Relaxed structures from a DFT study of CHF3 adsorbed on fluorinated rutile SnO2(110), with 4.7 terminal F and 4.7 bridging F per nm²

They can include metastable forms and reference structures, such as a clean host or a free molecule. Learned potentials proposed many of the starting structures, and made any amorphous part.

A slab (CF27HO84Sn48), relaxed in r2SCAN+rVV10 with the first 78 atoms held:
161
Lattice="11.7086 0 0 4.0184 10.9974 0 0 0 31" pbc="T T F"
F 2.622 1.834 5.001
F 5.241 3.667 5.001
F 7.865 5.499 5.001
F 10.487 7.33 5.001
F 13.108 9.16 5.001
F 4.019 10.996 5
F 7.162 0.92 5.77
F 9.783 2.751 5.77
F 12.404 4.586 5.769
F 3.317 6.419 5.77
F 5.939 8.251 5.77
F 8.559 10.085 5.769
Sn 11.705 0.003 6.897
Sn 2.618 1.837 6.897
Sn 5.239 3.67 6.898
Sn 7.86 5.502 6.898
Sn 10.481 7.336 6.897
Sn 13.102 9.168 6.897
O 9.626 0.186 7.003
O 4.697 1.655 7.011
O 12.247 2.019 7.004
O 7.318 3.487 7.01
O 3.159 3.853 7.006
O 9.939 5.321 7.011
O 5.781 5.686 7.006
O 12.559 7.154 7.012
O 8.402 7.519 7.005
O 3.473 8.987 7.01
O 11.023 9.352 7.005
O 6.094 10.82 7.011
Sn 5.851 0.004 7.1
Sn 8.472 1.837 7.101
Sn 11.093 3.67 7.098
Sn 13.714 5.503 7.1
Sn 4.627 7.336 7.1
Sn 7.248 9.169 7.099
O 7.161 0.921 8.353
O 9.782 2.755 8.352
O 12.402 4.587 8.352
O 3.316 6.42 8.352
O 5.937 8.254 8.352
O 8.558 10.087 8.352
O 11.704 0.006 8.982
O 2.617 1.838 8.983
O 5.239 3.671 8.984
O 7.86 5.503 8.984
O 10.481 7.336 8.983
O 13.102 9.17 8.983
Sn 1.308 0.92 10.277
Sn 3.929 2.753 10.277
Sn 6.55 4.586 10.278
Sn 9.171 6.419 10.278
Sn 11.792 8.252 10.277
Sn 14.413 10.085 10.277
O 9.217 0.771 10.363
Sn 7.162 0.921 10.416
O 5.106 1.071 10.364
O 11.839 2.604 10.364
Sn 9.783 2.753 10.415
O 7.727 2.903 10.363
O 2.751 4.437 10.364
Sn 12.404 4.586 10.414
O 10.348 4.736 10.364
O 5.373 6.27 10.362
Sn 3.317 6.42 10.415
O 12.969 6.569 10.362
O 7.994 8.103 10.363
Sn 5.938 8.252 10.415
O 3.882 8.402 10.363
O 10.614 9.936 10.362
Sn 8.559 10.085 10.415
O 6.503 10.235 10.362
O 11.706 0.004 11.594
O 2.618 1.837 11.595
O 5.239 3.671 11.595
O 7.86 5.504 11.595
O 10.482 7.336 11.595
O 13.102 9.169 11.594
O 7.161 0.922 12.454
O 9.78 2.755 12.453
O 12.402 4.589 12.452
O 3.317 6.422 12.453
O 5.937 8.253 12.454
O 8.559 10.086 12.454
Sn 11.707 0.006 13.634
Sn 2.616 1.837 13.635
Sn 5.238 3.671 13.632
Sn 7.859 5.504 13.632
Sn 10.481 7.337 13.632
Sn 13.102 9.17 13.63
O 9.65 0.154 13.684
O 4.673 1.688 13.689
O 12.27 1.988 13.678
O 7.295 3.521 13.687
O 3.183 3.82 13.684
O 9.915 5.354 13.686
O 5.804 5.653 13.682
O 12.537 7.187 13.685
O 8.425 7.486 13.684
O 3.45 9.021 13.689
O 11.046 9.319 13.682
O 6.071 10.852 13.683
Sn 5.851 0.005 13.772
Sn 8.473 1.838 13.772
Sn 11.092 3.67 13.769
Sn 13.715 5.503 13.768
Sn 4.627 7.337 13.772
Sn 7.248 9.169 13.771
O 7.165 0.918 15.066
O 9.786 2.751 15.067
O 12.405 4.584 15.061
O 3.318 6.414 15.064
O 5.939 8.252 15.065
O 8.559 10.084 15.066
O 11.708 0.016 15.698
O 2.607 1.84 15.698
O 5.236 3.676 15.694
O 7.856 5.506 15.694
O 10.48 7.34 15.694
O 13.097 9.174 15.692
Sn 3.929 2.754 16.942
Sn 6.548 4.588 16.949
Sn 9.168 6.423 16.944
Sn 11.79 8.255 16.947
Sn 14.413 10.085 16.938
Sn 1.306 0.924 16.972
O 5.087 1.104 17.033
O 7.703 2.938 17.039
O 10.323 4.772 17.028
O 5.394 6.237 17.046
O 12.945 6.604 17.033
O 8.015 8.072 17.043
O 3.857 8.431 17.03
O 10.638 9.904 17.045
O 6.479 10.269 17.044
O 9.243 0.744 17.052
O 11.861 2.577 17.062
O 2.767 4.404 17.053
Sn 12.401 4.592 17.142
Sn 7.162 0.922 17.152
Sn 9.781 2.757 17.154
Sn 3.316 6.42 17.15
Sn 5.935 8.255 17.151
Sn 8.557 10.089 17.152
F 2.648 1.829 18.272
F 5.238 3.67 18.274
F 7.863 5.503 18.277
F 10.481 7.333 18.276
F 13.104 9.168 18.272
F 4.01 10.971 18.271
F 7.164 0.929 19.049
F 12.358 4.637 19.045
F 3.301 6.426 19.048
F 5.932 8.249 19.048
F 8.563 10.087 19.049
F 9.771 2.808 19.055
F 0.652 1.712 20.129
F 2.209 3.015 20.903
H 11.964 3.458 21.031
C 12.653 2.619 21.091
F 0.867 1.997 22.268

A slab (CF27HO84Sn48), relaxed in r2SCAN+rVV10 with the first 78 atoms held:
161
Lattice="11.7086 0 0 4.0184 10.9974 0 0 0 31" pbc="T T F"
F 2.622 1.834 5.001
F 5.241 3.667 5.001
F 7.865 5.499 5.001
F 10.487 7.33 5.001
F 13.108 9.16 5.001
F 4.019 10.996 5
F 7.162 0.92 5.77
F 9.783 2.751 5.77
F 12.404 4.586 5.769
F 3.317 6.419 5.77
F 5.939 8.251 5.77
F 8.559 10.085 5.769
Sn 11.705 0.003 6.897
Sn 2.618 1.837 6.897
Sn 5.239 3.67 6.898
Sn 7.86 5.502 6.898
Sn 10.481 7.336 6.897
Sn 13.102 9.168 6.897
O 9.626 0.186 7.003
O 4.697 1.655 7.011
O 12.247 2.019 7.004
O 7.318 3.487 7.01
O 3.159 3.853 7.006
O 9.939 5.321 7.011
O 5.781 5.686 7.006
O 12.559 7.154 7.012
O 8.402 7.519 7.005
O 3.473 8.987 7.01
O 11.023 9.352 7.005
O 6.094 10.82 7.011
Sn 5.851 0.004 7.1
Sn 8.472 1.837 7.101
Sn 11.093 3.67 7.098
Sn 13.714 5.503 7.1
Sn 4.627 7.336 7.1
Sn 7.248 9.169 7.099
O 7.161 0.921 8.353
O 9.782 2.755 8.352
O 12.402 4.587 8.352
O 3.316 6.42 8.352
O 5.937 8.254 8.352
O 8.558 10.087 8.352
O 11.704 0.006 8.982
O 2.617 1.838 8.983
O 5.239 3.671 8.984
O 7.86 5.503 8.984
O 10.481 7.336 8.983
O 13.102 9.17 8.983
Sn 1.308 0.92 10.277
Sn 3.929 2.753 10.277
Sn 6.55 4.586 10.278
Sn 9.171 6.419 10.278
Sn 11.792 8.252 10.277
Sn 14.413 10.085 10.277
O 9.217 0.771 10.363
Sn 7.162 0.921 10.416
O 5.106 1.071 10.364
O 11.839 2.604 10.364
Sn 9.783 2.753 10.415
O 7.727 2.903 10.363
O 2.751 4.437 10.364
Sn 12.404 4.586 10.414
O 10.348 4.736 10.364
O 5.373 6.27 10.362
Sn 3.317 6.42 10.415
O 12.969 6.569 10.362
O 7.994 8.103 10.363
Sn 5.938 8.252 10.415
O 3.882 8.402 10.363
O 10.614 9.936 10.362
Sn 8.559 10.085 10.415
O 6.503 10.235 10.362
O 11.706 0.004 11.594
O 2.618 1.837 11.595
O 5.239 3.671 11.595
O 7.86 5.504 11.595
O 10.482 7.336 11.595
O 13.102 9.169 11.594
O 7.163 0.918 12.454
O 9.785 2.751 12.453
O 12.407 4.585 12.453
O 3.318 6.418 12.454
O 5.938 8.251 12.454
O 8.56 10.084 12.454
Sn 11.707 0.003 13.631
Sn 2.62 1.836 13.632
Sn 5.24 3.669 13.632
Sn 7.863 5.502 13.635
Sn 10.481 7.333 13.635
Sn 13.104 9.167 13.63
O 9.65 0.152 13.686
O 4.675 1.687 13.681
O 12.272 1.985 13.687
O 7.296 3.52 13.682
O 3.184 3.818 13.688
O 9.918 5.351 13.678
O 5.806 5.651 13.69
O 12.537 7.185 13.683
O 8.426 7.485 13.684
O 3.451 9.018 13.681
O 11.047 9.316 13.69
O 6.072 10.851 13.683
Sn 5.852 0.003 13.773
Sn 8.473 1.836 13.768
Sn 11.095 3.67 13.768
Sn 13.715 5.502 13.771
Sn 4.628 7.335 13.772
Sn 7.249 9.168 13.771
O 7.161 0.926 15.065
O 9.781 2.757 15.061
O 12.401 4.589 15.067
O 3.313 6.421 15.065
O 5.938 8.253 15.065
O 8.558 10.085 15.066
O 2.625 1.831 15.694
O 5.245 3.661 15.694
O 7.873 5.497 15.698
O 10.482 7.32 15.698
O 13.11 9.16 15.692
O 4.019 10.994 15.693
Sn 1.312 0.915 16.943
Sn 3.932 2.75 16.949
Sn 6.552 4.583 16.943
Sn 11.794 8.25 16.939
Sn 14.417 10.08 16.946
O 9.244 0.733 17.03
O 5.086 1.101 17.049
O 11.866 2.566 17.025
O 2.776 4.4 17.038
O 5.393 6.234 17.031
Sn 9.174 6.414 16.972
O 8.02 8.066 17.043
O 3.861 8.431 17.046
O 10.641 9.903 17.029
O 6.484 10.263 17.044
Sn 9.789 2.744 17.142
O 7.713 2.934 17.058
O 10.327 4.76 17.065
O 12.945 6.594 17.054
Sn 7.165 0.918 17.152
Sn 12.407 4.58 17.155
Sn 3.318 6.416 17.151
Sn 5.942 8.246 17.152
Sn 8.563 10.081 17.152
F 11.707 0.005 18.275
F 2.616 1.835 18.276
F 5.241 3.668 18.275
F 7.833 5.511 18.271
F 10.488 7.362 18.271
F 13.103 9.167 18.272
F 7.182 0.906 19.049
F 9.839 2.689 19.045
F 3.318 6.406 19.049
F 5.937 8.246 19.049
F 8.568 10.083 19.049
F 12.417 4.527 19.055
F 9.806 5.632 20.154
F 8.252 4.29 20.866
H 10.208 3.871 21.023
C 9.506 4.699 21.089
F 9.551 5.293 22.281

A slab (CF27HO84Sn48), relaxed in r2SCAN+rVV10 with the first 78 atoms held:
161
Lattice="11.7086 0 0 4.0184 10.9974 0 0 0 31" pbc="T T F"
F 2.622 1.834 5.001
F 5.241 3.667 5.001
F 7.865 5.499 5.001
F 10.487 7.33 5.001
F 13.108 9.16 5.001
F 4.019 10.996 5
F 7.162 0.92 5.77
F 9.783 2.751 5.77
F 12.404 4.586 5.769
F 3.317 6.419 5.77
F 5.939 8.251 5.77
F 8.559 10.085 5.769
Sn 11.705 0.003 6.897
Sn 2.618 1.837 6.897
Sn 5.239 3.67 6.898
Sn 7.86 5.502 6.898
Sn 10.481 7.336 6.897
Sn 13.102 9.168 6.897
O 9.626 0.186 7.003
O 4.697 1.655 7.011
O 12.247 2.019 7.004
O 7.318 3.487 7.01
O 3.159 3.853 7.006
O 9.939 5.321 7.011
O 5.781 5.686 7.006
O 12.559 7.154 7.012
O 8.402 7.519 7.005
O 3.473 8.987 7.01
O 11.023 9.352 7.005
O 6.094 10.82 7.011
Sn 5.851 0.004 7.1
Sn 8.472 1.837 7.101
Sn 11.093 3.67 7.098
Sn 13.714 5.503 7.1
Sn 4.627 7.336 7.1
Sn 7.248 9.169 7.099
O 7.161 0.921 8.353
O 9.782 2.755 8.352
O 12.402 4.587 8.352
O 3.316 6.42 8.352
O 5.937 8.254 8.352
O 8.558 10.087 8.352
O 11.704 0.006 8.982
O 2.617 1.838 8.983
O 5.239 3.671 8.984
O 7.86 5.503 8.984
O 10.481 7.336 8.983
O 13.102 9.17 8.983
Sn 1.308 0.92 10.277
Sn 3.929 2.753 10.277
Sn 6.55 4.586 10.278
Sn 9.171 6.419 10.278
Sn 11.792 8.252 10.277
Sn 14.413 10.085 10.277
O 9.217 0.771 10.363
Sn 7.162 0.921 10.416
O 5.106 1.071 10.364
O 11.839 2.604 10.364
Sn 9.783 2.753 10.415
O 7.727 2.903 10.363
O 2.751 4.437 10.364
Sn 12.404 4.586 10.414
O 10.348 4.736 10.364
O 5.373 6.27 10.362
Sn 3.317 6.42 10.415
O 12.969 6.569 10.362
O 7.994 8.103 10.363
Sn 5.938 8.252 10.415
O 3.882 8.402 10.363
O 10.614 9.936 10.362
Sn 8.559 10.085 10.415
O 6.503 10.235 10.362
O 11.706 0.004 11.594
O 2.618 1.837 11.595
O 5.239 3.671 11.595
O 7.86 5.504 11.595
O 10.482 7.336 11.595
O 13.102 9.169 11.594
O 7.162 0.922 12.454
O 9.782 2.755 12.454
O 12.401 4.589 12.453
O 3.315 6.422 12.452
O 5.938 8.255 12.453
O 8.558 10.086 12.454
Sn 11.705 0.006 13.63
Sn 2.619 1.84 13.635
Sn 5.237 3.67 13.636
Sn 7.859 5.504 13.632
Sn 10.48 7.337 13.632
Sn 13.102 9.17 13.631
O 9.649 0.155 13.681
O 4.674 1.688 13.683
O 12.271 1.988 13.684
O 7.294 3.522 13.689
O 3.182 3.822 13.678
O 9.915 5.354 13.687
O 5.804 5.653 13.684
O 12.537 7.187 13.686
O 8.425 7.486 13.682
O 3.45 9.02 13.685
O 11.046 9.319 13.683
O 6.071 10.854 13.69
Sn 5.851 0.005 13.771
Sn 8.472 1.838 13.773
Sn 11.094 3.671 13.771
Sn 13.713 5.503 13.769
Sn 4.627 7.337 13.768
Sn 7.248 9.17 13.772
O 7.162 0.92 15.066
O 9.786 2.752 15.066
O 12.407 4.584 15.066
O 3.318 6.417 15.061
O 5.939 8.247 15.064
O 8.56 10.085 15.066
O 11.699 0.01 15.692
O 2.62 1.85 15.698
O 5.228 3.673 15.699
O 7.857 5.51 15.694
O 10.477 7.34 15.694
O 13.1 9.174 15.693
Sn 1.307 0.921 16.938
Sn 6.549 4.588 16.942
Sn 9.169 6.422 16.949
Sn 11.789 8.256 16.943
Sn 14.411 10.088 16.947
O 9.24 0.74 17.045
O 5.081 1.105 17.044
Sn 3.926 2.757 16.973
O 7.707 2.938 17.033
O 10.324 4.771 17.039
O 12.944 6.606 17.027
O 8.015 8.071 17.046
O 3.857 8.438 17.032
O 10.636 9.906 17.043
O 6.478 10.265 17.029
O 11.864 2.577 17.053
O 2.773 4.41 17.062
O 5.388 6.238 17.053
Sn 3.313 6.426 17.142
Sn 7.16 0.925 17.152
Sn 9.783 2.755 17.151
Sn 12.402 4.591 17.154
Sn 5.937 8.253 17.151
Sn 8.556 10.088 17.152
F 11.707 0.004 18.272
F 2.612 1.806 18.271
F 5.268 3.663 18.272
F 7.859 5.503 18.274
F 10.484 7.337 18.276
F 13.102 9.167 18.276
F 7.166 0.923 19.049
F 9.784 2.763 19.049
F 3.27 6.472 19.045
F 5.921 8.26 19.048
F 8.553 10.083 19.049
F 12.391 4.642 19.055
F 3.263 3.544 20.126
F 4.811 4.847 20.917
H 2.856 5.289 21.026
C 3.546 4.45 21.092
F 3.457 3.828 22.267

A slab (CF27HO84Sn48), relaxed in r2SCAN+rVV10 with the first 78 atoms held:
161
Lattice="11.7086 0 0 4.0184 10.9974 0 0 0 31" pbc="T T F"
F 2.622 1.834 5.001
F 5.241 3.667 5.001
F 7.865 5.499 5.001
F 10.487 7.33 5.001
F 13.108 9.16 5.001
F 4.019 10.996 5
F 7.162 0.92 5.77
F 9.783 2.751 5.77
F 12.404 4.586 5.769
F 3.317 6.419 5.77
F 5.939 8.251 5.77
F 8.559 10.085 5.769
Sn 11.705 0.003 6.897
Sn 2.618 1.837 6.897
Sn 5.239 3.67 6.898
Sn 7.86 5.502 6.898
Sn 10.481 7.336 6.897
Sn 13.102 9.168 6.897
O 9.626 0.186 7.003
O 4.697 1.655 7.011
O 12.247 2.019 7.004
O 7.318 3.487 7.01
O 3.159 3.853 7.006
O 9.939 5.321 7.011
O 5.781 5.686 7.006
O 12.559 7.154 7.012
O 8.402 7.519 7.005
O 3.473 8.987 7.01
O 11.023 9.352 7.005
O 6.094 10.82 7.011
Sn 5.851 0.004 7.1
Sn 8.472 1.837 7.101
Sn 11.093 3.67 7.098
Sn 13.714 5.503 7.1
Sn 4.627 7.336 7.1
Sn 7.248 9.169 7.099
O 7.161 0.921 8.353
O 9.782 2.755 8.352
O 12.402 4.587 8.352
O 3.316 6.42 8.352
O 5.937 8.254 8.352
O 8.558 10.087 8.352
O 11.704 0.006 8.982
O 2.617 1.838 8.983
O 5.239 3.671 8.984
O 7.86 5.503 8.984
O 10.481 7.336 8.983
O 13.102 9.17 8.983
Sn 1.308 0.92 10.277
Sn 3.929 2.753 10.277
Sn 6.55 4.586 10.278
Sn 9.171 6.419 10.278
Sn 11.792 8.252 10.277
Sn 14.413 10.085 10.277
O 9.217 0.771 10.363
Sn 7.162 0.921 10.416
O 5.106 1.071 10.364
O 11.839 2.604 10.364
Sn 9.783 2.753 10.415
O 7.727 2.903 10.363
O 2.751 4.437 10.364
Sn 12.404 4.586 10.414
O 10.348 4.736 10.364
O 5.373 6.27 10.362
Sn 3.317 6.42 10.415
O 12.969 6.569 10.362
O 7.994 8.103 10.363
Sn 5.938 8.252 10.415
O 3.882 8.402 10.363
O 10.614 9.936 10.362
Sn 8.559 10.085 10.415
O 6.503 10.235 10.362
O 11.706 0.004 11.594
O 2.618 1.837 11.595
O 5.239 3.671 11.595
O 7.86 5.504 11.595
O 10.482 7.336 11.595
O 13.102 9.169 11.594
O 7.161 0.923 12.454
O 9.782 2.755 12.454
O 12.403 4.587 12.453
O 3.317 6.42 12.453
O 5.936 8.253 12.453
O 8.558 10.088 12.452
Sn 11.705 0.005 13.63
Sn 2.618 1.838 13.631
Sn 5.239 3.671 13.632
Sn 7.86 5.504 13.632
Sn 10.483 7.337 13.635
Sn 13.101 9.168 13.634
O 9.649 0.153 13.684
O 4.674 1.688 13.686
O 12.271 1.987 13.682
O 7.295 3.521 13.686
O 3.183 3.82 13.684
O 9.916 5.354 13.689
O 5.804 5.653 13.682
O 12.538 7.186 13.683
O 8.426 7.486 13.683
O 3.449 9.02 13.689
O 11.046 9.32 13.678
O 6.071 10.852 13.685
Sn 5.852 0.005 13.769
Sn 8.472 1.837 13.772
Sn 11.093 3.67 13.771
Sn 13.714 5.503 13.77
Sn 4.627 7.336 13.772
Sn 7.248 9.169 13.768
O 7.164 0.917 15.067
O 9.785 2.749 15.065
O 12.405 4.586 15.065
O 3.317 6.418 15.065
O 5.943 8.249 15.064
O 8.562 10.082 15.061
O 11.703 0.011 15.691
O 2.615 1.84 15.693
O 5.238 3.675 15.694
O 7.856 5.508 15.694
O 10.483 7.347 15.698
O 13.091 9.171 15.697
Sn 1.306 0.923 16.947
Sn 3.927 2.757 16.943
Sn 6.549 4.588 16.949
Sn 9.171 6.419 16.942
Sn 14.414 10.085 16.937
O 5.081 1.105 17.027
O 11.861 2.571 17.044
O 7.703 2.937 17.038
O 2.773 4.406 17.043
O 10.324 4.765 17.032
O 5.396 6.238 17.046
O 12.946 6.603 17.044
Sn 11.79 8.255 16.973
O 3.863 8.435 17.029
O 6.479 10.269 17.032
O 9.235 0.738 17.053
O 8.02 8.076 17.053
O 10.633 9.905 17.062
Sn 8.555 10.09 17.142
Sn 7.159 0.924 17.154
Sn 9.783 2.753 17.151
Sn 12.402 4.589 17.151
Sn 3.316 6.422 17.151
Sn 5.938 8.253 17.15
F 11.706 0.002 18.272
F 2.621 1.836 18.276
F 5.238 3.667 18.276
F 7.861 5.503 18.274
F 10.479 7.305 18.272
F 13.136 9.162 18.27
F 9.775 2.755 19.049
F 12.402 4.583 19.048
F 3.321 6.424 19.048
F 5.937 8.269 19.048
F 8.527 10.145 19.045
F 7.115 0.953 19.055
F 11.279 9.151 20.12
F 9.53 8.142 20.919
H 9.782 10.13 21.024
C 10.335 9.196 21.09
F 10.956 9.069 22.262
